Computed values

HSE06@PBE run on BiBr2SbSe2 (space group P21/m), S-for-Se substitution (next to 3 Sb), 1 in every 8 substituted finished: calculated largest spacing between adjacent energy levels near the Fermi level = 1.884 eV, calculated energy separation between the highest filled and lowest empty states = 1.884 eV
mBJ run on LuO6ScY2 (space group R3) (remark: doubtful) finished: reciprocal of the direction-averaged inverse hole effective mass = 2.165 m₀
PBEsol run on ordered Ba0.5Sr0.5TiO3 (space group Pm), N-for-O substitution (site 4 of 4), 1 in every 18 substituted (remark: doubtful) finished: calculated largest spacing between adjacent energy levels near the Fermi level = 0.824 eV; vs measured: Ba0.5Sr0.5TiO3 (alloy, Pm-3m): optical gap = 3.2 eV (film, spin-coated at 8000 rpm on Si, annealed at 850 C, Tauc plot from reflectance)
HSEsol run on Sc2BiO4Br, (101) film, about 7 Å thick (on the ordered crystal's own axes), with S for the outermost O finished: calculated band gap Eg = 3.90 eV
LDA run on Al3Zn (space group Pm-3m), (111) surface, 9.3 Å film (remark: doubtful) finished: electronic DOS in a window of about ±0.2 eV centered on the Fermi energy = 0.395 states/eV per atom
LDA run on Al2AsSb (space group R3m) finished: lattice parameter a = 4.148 Å, cell length c = 20.37 Å, density ρ = 4.114 g/cm³, mean nearest-neighbour distance = 2.496 Å, minimum interatomic distance = 2.446 Å
PBEsol run on In4Ga2PAs5 (space group Cm) finished: lattice parameter a = 18.29 Å, cell length b = 4.177 Å, cell length c = 8.335 Å, density ρ = 5.380 g/cm³, mean nearest-neighbour distance = 2.525 Å, lattice parameter β (conventional cell) = 103.2 degrees
LDA run on SSeZr (space group R3m), atomically thin sheet, 3-layer slab (remark: doubtful) finished: valence band maximum below the vacuum level = 6.30 eV